Computed values

Formula & System & Method & Remark & net reaction energy per atom removed [eV] \\
\hline
amorphous Al2O3 with 7.2 F per nm² & reaction Al* + 3 F* + 2 HCl(g) → Al vacancy + AlFCl2(g) + 2 HF(g) at a top Al atom (originally bonded to 2 O and 2 F), 1.11 nm² cell & ωB97M-V//r2SCAN+rVV10 & r2SCAN+rVV10 missed its lab check on which materials etch; one patch of a glass that a learned potential made; the surface is metastable, as it has a lower form & 3.59 \\